Compound, Space group, System, Functional, Remark, Result, measured
zinc blende GeC, "F-43m, no. 216", -, LDA (VWN), doubtful: it includes the strain energy of another functional's geometry, total-energy difference E − E_P3m1 -0.50 meV atom⁻¹, -
monoclinic ordered Mg0.2Cd0.8O, "Cm, no. 8", under uniaxial strain of -1% in the [010] direction, PBEsol, -, strain energy Es 0.279 meV atom⁻¹; uniaxial stress σ (positive in tension) -0.591 GPa, -
hexagonal W2Cr5N7, "P-6m2, no. 187", -, PET-OMat-S (machine-learned potential), -, formation energy -0.46 eV atom⁻¹, -
hexagonal ordered W0.25Mo0.75S2, "P-6m2, no. 187", "biaxial ε∥ = -2%, (0001) plane", PBE+D3(BJ), -, cell volume per atom 16.7 Å3/atom, -
orthorhombic Sr2Zr2O3Se3, "Pmmm, no. 47", -, PBE, -, hole effective mass (harmonic mean over directions) 0.515 mₑ, -
rhombohedral Ta3W2C5, "R-3m, no. 166", P = 6 GPa, PBEsol, -, cell volume per atom 10.5 Å3/atom, -
trigonal BSb, "P3m1, no. 156", -, rev-vdW-DF2, -, cell volume per atom 18.3 Å3/atom, -
monoclinic ordered CdS0.25Se0.25Te0.5, "Pm, no. 6", -, optB88-vdW, -, compression modulus 42 GPa, -
monoclinic W2MoGeSi5, "Cm, no. 8", under uniaxial strain of -1% in the [010] direction, PBE, -, longest Mo–X distance (X = first-shell neighbor) 2.705 angstrom; average lateral strain 0.151 %, -
trigonal Sn3SSe2, "P-3m1, no. 164", using the Pb3SSe2 cell parameters, PBEsol, -, compression modulus 41 GPa, -
tetragonal YSc2InN4, "P4/mmm, no. 123", -, SevenNet-0 (machine-learned potential), -, compression modulus 193 GPa, -
CuFeCl4, -, "two-dimensional (2D) nanosheet, biaxial in-plane strain ε = +0.5%", PBEsol, -, mean nearest-neighbour (NN) spacing 2.376 angstrom; thickness excluding van der Waals radii 2.868 angstrom; shortest Fe–X distance (X in the first shell) 2.397 angstrom; longest Fe–X distance (X = first-shell neighbor) 2.431 angstrom, -
cubic Ba2ZrSnO6, "Fm-3m, no. 225", -, PBEsol, -, compression modulus 159 GPa, -
orthorhombic TiO2, "Pca21, no. 29", P = 6 GPa, HSE06, -, theoretical direct band gap 4.331 eV, "TiO2 (anatase, I41/amd) at ambient pressure: smallest direct gap = 3.5 eV"
hexagonal TaP, "P-6m2, no. 187", using the MoP cell parameters, WC+SOC, -, D(E) averaged from about 0.2 eV below to about 0.2 eV above EF 0.164 states/eV per atom; average vF 3.875 10⁵ m/s, -
ZnGeSi2N4, I-4, -, PBEsol, -, formation energy -0.54 eV atom⁻¹, -
monoclinic Si3C2, "Cm, no. 8", under uniaxial strain of +1.6% in the [010] direction, GFN1-xTB (tight binding), -, D(E) averaged from about 0.2 eV below to about 0.2 eV above EF 0.222 states/eV per atom; strain energy Es 1.420 meV atom⁻¹; uniaxial stress σ (positive in tension) 2.193 GPa, -
monoclinic PtIr3, "P2/m, no. 10", -, LAK, -, theoretical bandgap 0.00 eV, -
Sb2SeTe2, -, two-dimensional (2D) nanosheet, r²SCAN, -, me* 0.11 mₑ, -
cubic Ag2CdPb, "Fm-3m, no. 225", -, PET-OMat-S (machine-learned potential), without LO-TO splitting, top zone-centre optical mode 89 cm-1, -
AlB3P4, C2/m, -, r2SCAN+D3(BJ), -, mean first-shell distance at the P site 1.871 angstrom, -
orthorhombic Ca3ZnF8, "Cmmm, no. 65", "biaxial ε∥ = -1.2%, (100) plane", MACE-MPA-0 (machine-learned potential), -, strain energy Es 2.288 meV atom⁻¹; mean in-plane stress (negative in compression) -2.030 GPa, -
Ti2GaAl, Cmmm, -, PBEsol, -, D(E) averaged from about 0.2 eV below to about 0.2 eV above EF 0.844 states/eV per atom; average vF 3.212 10⁵ m/s; polycrystalline shear modulus in the Voigt-Reuss-Hill approximation 73.93 GPa; Young's modulus (Voigt–Reuss–Hill average) 185.5 GPa; Poisson's ratio (Hill) 0.254; aggregate compressional wave velocity VP 6.583 km s⁻¹, -
orthorhombic ordered SrHf0.5Zr0.5O3, "Amm2, no. 38", -, PBEsol, -, ρ 6.431 g/cm³; mean nearest-neighbour (NN) spacing 2.159 angstrom; lattice parameter a 8.222 angstrom; unit cell dimension b 5.810 angstrom; lattice parameter c 5.848 angstrom; average of the 4 shortest interatomic distances from the Zr site 2.050 angstrom, -